intermetallic Y3Cu2In3 in P31m, neutral antisite Cu on the In sublattice, 24-atom cell, μi = μi(pure element) | HSE06 (remark: doubtful: it includes the strain energy of another functional's geometry) | defect formation energy: 0.92 eV
RuSn in Pm-3m, neutral Ru vacancy, 32-atom cell, Sn-rich | SevenNet-l3i5 (machine-learned potential) | defect formation energy: -0.45 eV
Ta2W2SSe7 in Pm, neutral Cu interstitial defect, 24-atom cell, μi = μi(pure element) | r2SCAN+rVV10+SOC (remark: doubtful: it includes the strain energy of another functional's geometry) | defect formation energy: -0.13 eV
Ti2NbCN2 in I4/mmm, neutral C vacancy, 30-atom cell, μi = μi(pure element) | r2SCAN+rVV10 | defect formation energy: 0.74 eV
strontium indium oxide (Sr9In3O2) in P-3m1, neutral native In interstitial, 28-atom cell, μi = μi(pure element) | r2SCAN+SOC | defect formation energy: 2.28 eV
intermetallic Sr5Pd2Sn in Fmmm, neutral native Sn interstitial, 32-atom cell, μi = μi(pure element) | PET-MAD-S 1.6 (machine-learned potential) (remark: doubtful: a label or description may not fit the structure that was computed) | defect formation energy: -0.41 eV
HgGa2Se3Te in P1, neutral Ga vacancy (site 2 of 2), 35-atom cell, μi = μi(pure element) | PBEsol | defect formation energy: 2.76 eV
ordered PtS0.8Se1.2 in P-3m1, neutral native S interstitial, 45-atom cell, μi = μi(pure element) | PET-MAD-S 1.6+D3(BJ) (machine-learned potential) | defect formation energy: 1.51 eV
MgSO4 in Pmn2_1, neutral O vacancy (site 3 of 3), 24-atom cell, μi = μi(pure element) | SevenNet-l3i5 (machine-learned potential) | defect formation energy: 3.18 eV
yttrium scandium indium nitride (YSc3In2N6) in P2/m, neutral N vacancy (next to 4 In and 2 Sc), 24-atom cell, μi = μi(pure element) | SevenNet-0 (machine-learned potential) | defect formation energy: 1.87 eV
cadmium sulfide (CdS) in R3m, neutral H interstitial defect, sulfur-rich, 24 atoms/cell | OFR2 (remark: doubtful: it includes the strain energy of another functional's geometry) | defect formation energy: 1.92 eV
lanthanum iron oxide (LaFeO3) in Imma, neutral antisite Fe on the La sublattice, 40-atom cell, μi = μi(pure element) | r²SCAN | defect formation energy: 7.57 eV
intermetallic SrAl in Cmcm, neutral antisite Al on the Sr sublattice, aluminum-rich, 32 atoms/cell | OFR2 (remark: doubtful: it includes the strain energy of another functional's geometry) | defect formation energy: -0.23 eV
ScPd5In2 in I4/mmm, neutral In-on-Sc antisite, 32-atom cell, from the pure elements | r²SCAN | defect formation energy: 1.46 eV
Sc4IrNiCu2 in R-3m, neutral Cu vacancy, 32-atom cell, from the pure elements | r2SCAN+SOC (remark: doubtful: it includes the strain energy of another functional's geometry) | defect formation energy: 0.76 eV
Ag5F3Br2 in C2/m, neutral Ag interstitial, 30-atom cell, from the pure elements | PBEsol | defect formation energy: 0.76 eV